Simulation summary

| formula | symmetry | method | K_0 [GPa] | expt. |
|---|---|---|---|---|
| hexagonal Zr2B2N | P-6m2 | DFT-r2SCAN | 250 | - |
| alpha-lead difluoride | - | r²SCAN+rVV10 | 60 | bulk modulus 66 GPa (PbCl2 type) |
| rhombohedral GaZnYLaGeAsO2 | R3m | DFT-r2SCAN | 89 | - |
| rhombohedral CdBi2Te4 | R-3m | r²SCAN+rVV10 | 33 | - |